Simulation summary

ωB97M-V/C-PCM//B3LYP-D4 run on H2F3⁻ attack on a Si(OH)2F-OSi(OH)3 cluster representing SiO2 with Si–O bond rupture in aqueous medium, microsolvated by 3 extra waters, 1 mol/L etchant, associative route (remark: this method missed its lab check) finished: ΔG(separated reactants → reactant complex) at 25 °C = 14.4 kJ mol⁻¹, free energy of activation from the separated reactants to the first transition state at 25 °C (Si–F bond formation with 2 hydrogen transfers) = 27.1 kJ mol⁻¹, free-energy difference at 25 °C (first intermediate, an adduct, minus separated reactants) = 6.2 kJ mol⁻¹, Gibbs free energy of the second transition state (H transfer) relative to the separated reactants at 25 °C = 22.9 kJ mol⁻¹, second-intermediate free energy referenced to the free reactants (adduct, 25 °C) = 20.4 kJ mol⁻¹, Gibbs energy ΔG of the Si–O bond-breaking transition state TS3 at 25 °C referenced to infinitely separated reactants = 25.3 kJ mol⁻¹
r²SCAN run on Zn/O co-substituted wurtzite AlN (8.33% of cation sites Zn, 8.33% of anion sites O), fully relaxed, one Al44Zn4N44O4 SQS, uniform switching through the layered hexagonal (P6_3/mmc) structure (remark: the same calculation in r2SCAN+rVV10 missed its lab check; real films switch at far lower fields) finished: intrinsic coercive field for forward switching, from the steepest slope of the energy path = 31.8 MV/cm, intrinsic Ec from the steepest slope of the path (backward) = 30.6 MV/cm
PBE0-D3(BJ)//ωB97X-D3(BJ) run on gas-phase dissociative electron attachment e⁻ + Mo(NtBu)2Br2 → Mo(NtBu)2Br⁻ + Br (remark: not checked against measurements) finished: minimum energy thermochemically required for the reaction at 0 K = 2.11 eV
transition-state theory on optB88-vdW//r2SCAN+rVV10 run on OH-terminated amorphous SiO2 (4.1 OH nm⁻²), Mo(C6H6)2 adsorbed on a full inhibitor layer of bis(dimethylamino)dimethylsilane (bound by SiMe2(NMe2)2 + H* → SiC4H12N* + C2H7N; 2.1 per nm²), less one molecule per cell,, supercell area of 1.45 nm² (remark: not checked against measurements; a structure isn't fully relaxed; one patch of a glass that a learned potential made; the reference layer relaxed to a lower form; the slab has a lower form; with estimated vibrations) finished: Arrhenius activation energy for molecular desorption (250 °C) = 0.85 eV, log10 of the first-order rate constant for molecular desorption in s⁻¹ at 150 °C = 6.3, log10 of the first-order rate constant for molecular desorption in s⁻¹ at 250 °C = 8.3, log10 of the first-order rate constant for molecular desorption in s⁻¹ at 350 °C = 9.6